Calculations on Co_2 on O-terminated TiN(111), O filling every site of the next N layer (most favorable lying-down configuration) with r²SCAN+rVV10 (remark: its magnetic state differs between methods; an idealized termination) yield a shortest Co-Co distance within the cluster of 3.19 Å, a shortest distance to a surface O atom of 1.93 Å, a net Bader charge on the cluster of 1.77 e, a net Hirshfeld spin moment on the cluster of 0.0 μB and an adhesion energy against the free cluster frozen in this shape (positive if bound) of 4.46 eV.
Calculations on the gas-phase reaction BMe2(SiMe3) → BMe2 + SiMe3 with PBE0-D3(BJ) yield a B-Si distance to the leaving ligand in the reactant of 2.033 Å, a total Wiberg-Mayer bond order to the leaving ligand of 0.92, a relaxed force constant of the bond that breaks of 197 N/m, a Bader charge on the leaving ligand in the reactant of 0.55 e and an electronic dissociation energy to unrelaxed fragments of 355 kJ/mol.
With harmonic transition-state theory on RPBE//rev-vdW-DF2, we obtain for MoO2Br* → MoOBr* + O* on the Si-terminated (10-11) surface of hexagonal MoSi2 (remark: no saddle, as the path falls straight to the products) a log10 of the forward rate constant in s⁻¹ (200 °C) of 2.3, a log10 of the forward rate constant in s⁻¹ (300 °C) of 4.1, a log10 of the forward rate constant in s⁻¹ (400 °C) of 5.4 and a log10 of the backward rate constant in s⁻¹ (300 °C, per site at unit coverages) of 4.7.
Calculations on the aqueous cleavage of the Si-C bond of Si(OH)3-CH2SiH3 (a cluster model of SiC or SiCO) by F⁻ (6 further explicit waters, etchant at 1 mol/L, associative path) with r²SCAN-D4/SMD//B3LYP-D4 (remark: this method missed its lab check; the change with temperature is unreliable) yield a log10 of the Eyring rate per bond in s⁻¹ (80 °C, 1 mol/L of etchant) of -6.7.
Calculations on the Ti-terminated rock-salt TiN(111) / Al-terminated θ-CuAl2(110) junction (sequence from the lowest layer up, 19:7 near-coincidence of surface cells, strains within 1.4%, 10° rotation between one crystal's close-packed rows and the next's) with PBEsol + Landauer transport (remark: the same calculation in r2SCAN missed its lab check on sharp joins of pure metals; an idealized interface; may not be converged) yield a specific resistance of 2.23 fΩ m², a mean electron reflection probability (incident from the lower TiN) of 75.8 %, a mean electron reflection probability (incident from the upper CuAl2) of 66.1 % and a Landauer conductance per area of 0.3184 ×10¹⁵ S/m².
With PBEsol ΔSCF on r²SCAN+rVV10 geometries, we obtain for a Co atom (bonded to 7 C) of intact adsorbed CoCp(CO)2 on amorphous Al2O3 bearing 7.2 OH groups per square nanometer (coverage 0.90 × 10¹⁴ cm⁻²) (remark: its lab check passed, but had no case like this; one small patch, and a learned potential made the glass; the surface is metastable, as it has a lower form; its calibration, in a metal, may not carry over; less sure for a transition metal in a compound) a core-level Co 2p3/2 binding energy (from the vacuum level of the adsorbate-free surface, calibrated to one measured line) of 786.50 eV.
With PBEsol ΔSCF on r²SCAN+rVV10 geometries, we obtain for a C atom (bonded to 3 H and C) of intact adsorbed EtSH on bare Ir(111) (coverage 0.98 per nm²) (remark: its lab check passed, but had no case like this) a core-level C 1s binding energy (from the Fermi level, calibrated to one measured line) of 284.42 eV.
Calculations on the reaction H(g) + Cl* → HCl(g) (abstraction by a radical) at a surface Si atom on biaxially strained Cl-covered Si(001)-(2×1), ε = −3.0% (surface supercell of 2.22 nm²) with r²SCAN+rVV10 yield a zero-point correction to the activation barrier (from the adsorbed state) of 0.00 eV, a zero-point correction to the transition-state energy (relative to the separated reactants) of 0.02 eV, a zero-point correction to the adsorption energy before reaction of 0.02 eV and a zero-point correction to the reaction energy (from the separated reactants to the separated products) of 0.14 eV.
With r²SCAN on r²SCAN+rVV10 geometries, we obtain for a free-standing (100) film of 6 cation layers cut from polar orthorhombic (Pca21) HfO2 (polar axis c, 1×2 cell, bare, doped with 1 Ti for Hf per 51 Å² cell, dopants in the second cation layer) (remark: the same calculation in r2SCAN+rVV10 missed its lab check; the doped film is only metastable with the dopants in the middle) a segregation energy from the film's middle (negative if favorable) of -0.104 eV per Ti.
With B2GP-PLYP-D3(BJ)//ωB97X-D3(BJ), we obtain for the splitting of a free WO2I molecule into neutral WO2 and I fragments (remark: not checked against measurements) a bond dissociation energy at 0 K of 3.62 eV.
With DFT-PBEsol, we obtain for a random distribution of iridium vacancies in cubic IrAl (Pm-3m) (c = 6.1/100 per lattice site, or 12% relative to Ir sites only) a root-mean-square displacement of the atoms from their lattice sites of 0.08 Å and a largest principal strain against the perfect crystal at equal volume (in any cell, uncertain by up to 2 points) of 0.3 %.
With DFT-PBEsol, we obtain for F interstitial migration in baddeleyite-type HfO2 (path: the lowest for long-range travel within one plane, charge -1) (remark: not checked against measurements) a migration barrier of 1.51 eV, a migration volume (positive if pressure raises the barrier) of 11.7 Å³, a slope of the migration barrier with tensile biaxial strain in the (001) plane of -138 meV/% and a slope of the migration barrier with tensile strain under uniaxial stress along [100] of -99 meV/%.
Calculations on the aqueous half-reaction [RuF(OH)(H2O)4]²⁺ + e⁻ ⇌ [RuF(OH)(H2O)4]⁺ with r²SCAN-D4/SMD//B3LYP-D4 with no outer waters and a literature proton hydration energy (remark: the same calculation in ωB97M-V/SMD missed its lab check; the method's mean absolute error on like measurements is 0.26 V) yield a standard reduction potential vs SHE of 0.96 V.
With DFT-r2SCAN, we obtain for polar orthorhombic (Pca21) Hf0.5Zr0.5O2 with Ce on 12.5% of the cation sites (stress-free, one quasi-random Hf14Zr14Ce4O64 cell) a lattice constant a of 5.305 Å, a lattice constant b of 5.105 Å and a lattice constant c of 5.137 Å.
Calculations on the dissociation of gaseous Ru(CO)3(NH3) into Ru(CO)2(NH3) and CO with ωB97M-V//ωB97X-D3(BJ) (remark: not checked against measurements) yield a bond dissociation energy at 0 K of 1.55 eV.
With r²SCAN+rVV10 on rescaled r²SCAN geometries, we obtain for interstitial C in Nb (Im-3m) (under 1 bar each of CH4 and H2, if no compound forms) (remark: the same calculation in r2SCAN missed its lab check on heats of solution; beyond the dilute limit, so only a formal value) a log10 of the solubility in C atoms per host atom (100 °C) of 8.9, a log10 of the solubility in C atoms per host atom (400 °C) of 7.5 and a log10 of the solubility in C atoms per host atom (800 °C) of 7.1.
Calculations on a Ga atom (bonded to 5 O; 4.00 Å from the defect) at an O vacancy (charge 0; the missing O was bonded to 2 In and 2 Zn; nearest metals In at 1.3 Å, In at 1.8 Å, Zn at 2.3 Å, Zn at 2.7 Å and Ga at 3.5 Å) in amorphous multicomponent oxide with In, Ga and Zn cations in a mole ratio of 2:1:1 with LAK on r²SCAN geometries (remark: such values missed their lab check; a learned potential made the glass; includes a lasting rearrangement of the glass; the sign means little, as η is near 1) yield a quadrupole coupling C_Q of ⁷¹Ga of -19.1 MHz.
Calculations on an In atom (bonded to 5 O at 2.08 to 2.25 Å) in amorphous InGaZnO4 (cooled at 270 K/ps) (defect-free, quenched sample 5) with HSE06 on r²SCAN geometries (remark: such values missed their lab check, which had only other elements; a learned potential made the glass) yield a quadrupole coupling C_Q of ¹¹⁵In of 259 MHz.
With RPBE on r²SCAN geometries, we obtain for Hf incorporated on the Al sublattice (Hf_Al) in tetragonal CuAl2 (I4/mcm) (remark: not checked against measurements) a solution energy (against bulk Hf and bulk Al) of -0.33 eV.
Calculations on Si incorporated on the N sublattice (Si_N) in GaN (M_tot = 1 μ_B at q = 0, M_tot = 0 μ_B at q = -1) with DD-r²SCAN (remark: such values missed their lab check) yield a relaxation energy (charge 0, from the geometry of charge -1) of 0.52 eV, a Huang Rhys factor (charge 0, from the geometry of charge -1) of 12, an effective phonon energy (charge 0, along the 0/-1 configuration coordinate) of 38 meV, a relaxation energy (charge -1, from the geometry of charge 0) of 0.57 eV, a Huang Rhys factor (charge -1, from the geometry of charge 0) of 12 and an effective phonon energy (charge -1, along the 0/-1 configuration coordinate) of 41 meV.
Calculations on an In atom (bonded to 5 O; 3.97 Å from the defect) at interstitial H (charge -1; as a hydroxyl; nearest metals In at 2.6 Å, In at 2.7 Å, In at 2.7 Å, In at 2.8 Å and In at 2.9 Å) in a-In2O3 with HSE06 on r²SCAN geometries (remark: such values missed their lab check, which had only other elements; a learned potential made the glass; it may ionize in a larger cell; metals trap two of the electrons, and in HSE06 such forms are almost never as stable as charge +1) yield a quadrupole coupling C_Q of ¹¹⁵In of -249 MHz.
With DFT-HSE06, we obtain for P_S in free-standing monolayer GaS (remark: such sites, shapes and spins missed their lab check) a net spin moment (charge +1) of 0.0 μB, a distance from the P atom to its nearest neighbour, Ga (charge +1) of 2.29 Å, a Bader charge of the P atom (charge +1) of -0.65 e, a net spin moment (charge 0) of 1 μB, a distance from the P atom to its nearest neighbour, Ga (charge 0) of 2.32 Å and a Bader charge of the P atom (charge 0) of -0.71 e.
Calculations on gaseous ZrCl2⁺ (doublet, cation of: zirconium dichloride) with ωB97X-D3(BJ) yield a harmonic wavenumber (mode 1 of 3 in ascending order) of 92 cm-1, a harmonic wavenumber (mode 2 of 3 in ascending order) of 462 cm-1 and a harmonic wavenumber (mode 3 of 3 in ascending order) of 482 cm-1.
Calculations on aqueous [Mn(NH3)3(H2O)3]³⁺ (octahedral, quintet) with B3LYP-D4/C-PCM with no outer waters yield a O-H bond length of the most positive H of 0.974 Å, a zero-point energy of 501.6 kJ/mol and a coordination number of Mn of 6.